Simulation summary

We ran r²SCAN on orthorhombic YRh3Ge2 (Imma, No. 74) and found that its elastic constant (C44) is 93.1 GPa, its elastic constant (C55) is 73.5 GPa and its elastic constant (C66) is 76.9 GPa.
We ran r²SCAN on tetragonal Ca2Ni4RuGe3 (P-4m2, No. 115) and found that its mean Bader charge (Ca) is 1.39 e, its mean Bader charge (Ni) is -0.37 e, its mean Bader charge (Ru) is -0.34 e and its mean Bader charge (Ge) is -0.32 e.
When tetragonal lanthanum phosphate (I4_1/a, No. 88) is calculated with r²SCAN, the electron mass (in the ab plane) is 40 m_e.
We ran r²SCAN+U+rVV10 shifted to the HSE06 gap on hexagonal CsVI3 (P6_3/mmc, No. 194) and found that its onset of direct absorption at 1 per μm is 3.89 eV, its calculated onset above band gap is 0.21 eV, its onset of direct absorption at 10 per μm is 4.73 eV, its direct absorption at 589 nm is 0.00 per μm and its efficiency of an ideal solar cell 0.5 μm thick by direct absorption is 0.2 %.
We ran r²SCAN+rVV10 on monoclinic C5H12AlN (P2_1/c, No. 14) and found that its mean Bader basin volume (N) is 12.5 Å³, its mean Bader basin volume (H) is 8.4 Å³, its mean Bader basin volume (Al) is 5.5 Å³ and its mean Bader basin volume (C) is 8.0 Å³.
We ran r²SCAN on monoclinic Lu2Te4O11 (C2/c, No. 15) and found that its field gradient Vzz (Lu) is 9.82 ×10²¹ V/m², its field gradient's asymmetry (Lu) is 0.73, its quadrupole coupling size (Lu) is 829 MHz and its highest NQR line (Lu) is 168 MHz.
When rhombohedral Ba3CaPdO6 (R-3c, No. 167) is calculated with r²SCAN, the bulk over shear modulus is 1.95, the longitudinal sound speed is 5.30 km/s, the transverse sound speed is 2.92 km/s, the mean sound speed is 3.25 km/s, the Debye temperature is 384 K and the minimum lattice thermal conductivity is 0.97 W/(m K).
When monoclinic Rb3Tl2Br5 (C2/m, No. 12) is calculated with r²SCAN+rVV10, the electron effective mass is 0.94 m_e.
When monoclinic calcium selenite (P2_1/c, No. 14) is calculated with GW (G0W0@r²SCAN), the calculated band gap is 7.1 eV.
We ran r²SCAN+rVV10 on monoclinic BaPdZrTe3 (P2_1/m, No. 11) and found that its resistivity times mean free path along worst axis is 367 ×10⁻¹⁶ Ω m².
We ran r²SCAN shifted to the HSE06 gap on orthorhombic CaAgScS3 (Cmcm, No. 63) and found that its refractive index at long wavelengths is 2.59, its electronic permittivity is 6.73, its refractive index at 589 nm is 2.83, its birefringence at long wavelengths is 0.064, its birefringence at 589 nm is 0.103 and its onset of direct absorption at 1 per μm is 2.45 eV.
We ran r²SCAN+rVV10 on triclinic AgRuH2Cl8 (P-1, No. 2) and found that its field gradient Vzz (H) is 1.90 ×10²¹ V/m², its field gradient's asymmetry (H) is 0.05, its quadrupole coupling size (H) is 0.131 MHz and its highest NQR line (H) is 0.100 MHz.